Simulation summary

## TaMoO4 (P21/c)
MACE-MPA-0 (machine-learned potential) results
V/N: 11.4 Å3/atom

## Hf2MoCN2 (Imm2, #44)
DFT (PBE) results
average DOS within approximately ±0.2 eV of the Fermi level: 0.387 states/eV per atom

## MgZnO2 (C2/m)
DFT-LDA results
density: 4.214 g/cm3
mean NN distance: 1.922 Å
unit-cell parameter a: 9.972 Å
unit-cell parameter b: 7.745 Å
lattice parameter c: 6.434 Å
lattice angle β of the conventional cell: 129.5 degrees

## Ir2Pd2GeSi (P3m1)
DFT (PBE) results
average DOS within approximately ±0.2 eV of the Fermi level: 0.533 states/eV per atom

## ordered Hf0.5Ti0.5NbSi4 (Amm2, #38)
DFT (PBEsol) results
heat of formation: -0.56 eV/atom

## MoReS2Te2 (P3m1, #156)
DFT-LDA results
average DOS within approximately ±0.2 eV of the Fermi level: 0.433 states/eV per atom

## AgCu2Sn (R-3m, #166), at 4.5 GPa
DFT (r2SCAN) results
V/N: 15.2 Å3/atom

## GeSiN2O (Cm, #8), -1.5% biaxial strain in the (100) plane
DFT (PBEsol) results
directionally averaged hole effective mass (harmonic mean): 1.817 m_e
strain energy per atom: 5.553 meV per atom
average in-plane normal stress (+ tensile, − compressive): -4.495 GPa